With PET-OMat-S (machine-learned potential), we obtain for La2CoPdGe4Si2 [P4mm] (1 + 1 superlattice) a G_VRH of 46.38 GPa, a modulus of elasticity (Hill average) of 119.6 GPa, a Voigt-Reuss-Hill Poisson ratio ν_VRH of 0.290, a polycrystalline P-wave velocity of 4.769 km s⁻¹, a transverse wave speed cT in a polycrystalline solid of 2.594 km s⁻¹ and a θD^el of 322.7 K. With HSE06, we obtain for LaAg₂In₂ [I4/mmm] (remark: doubtful: it includes the strain energy of another functional's geometry) a formation enthalpy of -0.37 eV/atom. With PET-MAD-S 1.6 (machine-learned potential), we obtain for Mg₃ZnSeSTe₂ [Pmm2] (1 + 1 superlattice) a formation enthalpy of -1.15 eV/atom. Calculations on Y₅P [R3̄m] with PBEsol yield a DOS near EF (about ±0.4 eV) of 1.242 states/eV per atom. With r2SCAN, we obtain for W₂IrPt [Pmm2] (1 + 1 superlattice) a crystal density of 20.75 g/cm³, an average nearest-neighbour interatomic distance of 2.743 angstrom, a unit-cell edge length a of 2.757 angstrom, a unit-cell parameter b of 4.472 angstrom, a c-axis length of 4.899 angstrom and a mean interatomic distance between platinum and its 12 nearest neighbouring atoms of 2.776 angstrom. Calculations on Co₁₀CuPd [P6̄m2] (2 + 2 superlattice) with SevenNet-l3i5 (machine-learned potential) yield a V/N of 11.5 Å3/atom. With LDA, we obtain for Rb₂MnBr₂Cl₂ [I4/mmm] (1 + 1 superlattice) (remark: not the ground state) a C11 of 57.25 GPa, a C12 of 19.23 GPa, a C13 of 15.38 GPa, a C33 of 53.23 GPa, a C44 of 2.21 GPa and a highest zone-center phonon frequency of the computed cell of 249.8 cm⁻¹. With PBEsol, we obtain for LaPdGa₂Ge [Imm2] a DOS near EF (about ±0.4 eV) of 0.269 states/eV per atom.